Calculated properties

When Fe3RhPd2 (Cmmm) is calculated with PBEsol+SOC, the net spin moment is 1.64 Bohr magnetons per atom.

When Mg2Co3Ga (P63/mmc) is calculated with HSE06, the net spin moment is 0.80 Bohr magnetons per atom.

We ran PBEsol on Ni3Co2Pt (Pm) and found that its net spin moment is 0.95 Bohr magnetons per atom.

We ran LDA on UHg2(10-10) (P6/mmm) (d_slab = 4.4 Å) and found that its net spin moment is 1.18 Bohr magnetons per atom.

We ran HSE06 on CrNbCN (R3m) and found that its net spin moment is 0.50 Bohr magnetons per atom.

When the (001) surface plane of potassium tetrachloroferrate(III) (P21/c) (d_slab = 9.7 Å) is calculated with PBEsol, the net spin moment is 0.83 Bohr magnetons per atom.

We ran PBEsol on the (110) surface of Y2NiF8 (C2/m) (16.5 Å film) and found that its net spin moment is 0.18 Bohr magnetons per atom.

When a (10-10)-oriented film of PrCd2 (ca. 9 Å thick, outermost cadmium exchanged for lead) is calculated with LDA, the net spin moment is 0.83 Bohr magnetons per atom.

When Mn3Ga4(0001) (R-3m) (d_slab = 6.5 Å) is calculated with r2SCAN (remark: doubtful: the cells may be in different spin or electronic states, so their differences needn't come from the stated change), the net spin moment is 1.53 Bohr magnetons per atom.

When Mn4GaAl5(100) (C2/m) (d_slab = 17.7 Å) is calculated with HSE06, the net spin moment is 1.40 Bohr magnetons per atom.

We ran PBEsol on MnFeAl2(110) (Fm-3m) (d_slab = 6.1 Å) and found that its net spin moment is 1.04 Bohr magnetons per atom.

When Pd5Ni (P4/mmm) is calculated with PBEsol+SOC, the net spin moment is 0.38 Bohr magnetons per atom.

We ran r2SCAN on the (0001) surface of Mn3Ge (P63/mmc) (8.2 Å film) and found that its net spin moment is 1.79 Bohr magnetons per atom.

When europium(II) hydride(010) (Pnma) (d_slab = 7.3 Å) is calculated with mBEEF, the net spin moment is 2.33 Bohr magnetons per atom.

When TiFe2Al5(100) (I4/mmm) (d_slab = 7.8 Å) is calculated with PBEsol, the net spin moment is 0.48 Bohr magnetons per atom.

We ran OFR2 on Mn2FeAs (F-43m) (remark: doubtful) and found that its net spin moment is 0.75 Bohr magnetons per atom.

We ran LDA on titanium trichloride (C2/c) (remark: doubtful: the smearing may have much effect on the result) and found that its net spin moment is 0.24 Bohr magnetons per atom.

When MnPtSe4 (P2/m) is calculated with r2SCAN, the net spin moment is 0.51 Bohr magnetons per atom.

When Rh4NiSi2(0001) (R-3m) (d_slab = 13.1 Å) is calculated with HSE06, the net spin moment is 0.27 Bohr magnetons per atom.

When a (10-11)-oriented film of Cr2Pd2C (approximately 7 Å thick, indexed in the unit cell of the ordered structure) is calculated with r2SCAN, the net spin moment is 1.00 Bohr magnetons per atom.

When BaRuV2O8(10-10) (P-3m1) (d_slab = 4.8 Å) is calculated with HISS, the net spin moment is 0.17 Bohr magnetons per atom.

When TiFe2In(110) (P4/mmm) (d_slab = 8.5 Å) is calculated with LDA, the net spin moment is 0.58 Bohr magnetons per atom.

When Fe3Pt2Ni2 (P-1) is calculated with LDA, the net spin moment is 1.41 Bohr magnetons per atom.

When CrAsTe(001) (P213) (d_slab = 6.3 Å) is calculated with PBEsol, the net spin moment is 0.98 Bohr magnetons per atom.

When Mn3ReO6(010) (P21/c) (d_slab = 10.5 Å) is calculated with TASK (remark: not the ground state; doubtful: the cells may be in different spin or electronic states, so their differences needn't come from the stated change), the net spin moment is 1.30 Bohr magnetons per atom.

We ran PBEsol on PtNi3(010) (C2/m) (d_slab = 3.9 Å) and found that its net spin moment is 0.74 Bohr magnetons per atom.

We ran HSE03 on rutile vanadium dioxide(101) (P42/mnm) (d_slab = 11.9 Å) and found that its net spin moment is 0.33 Bohr magnetons per atom.

When the (101) surface of Ru4FeIr4 (I4/mmm) (6.8 Å film) is calculated with r2SCAN, the net spin moment is 0.42 Bohr magnetons per atom.

We ran OFR2 on CrCoNi2S4 (P-42m) and found that its net spin moment is 0.32 Bohr magnetons per atom.

When Co2RhPd12 (C2/m) is calculated with r²SCAN+rVV10 (remark: doubtful: the cells may be in different spin or electronic states, so their differences needn't come from the stated change), the net spin moment is 0.64 Bohr magnetons per atom.

We ran rVV10 on Ta2CrS5Se (Cm) and found that its net spin moment is 0.22 Bohr magnetons per atom.

When NdCuGa3(100) (I4mm) (d_slab = 4.2 Å) is calculated with PBEsol, the net spin moment is 0.69 Bohr magnetons per atom.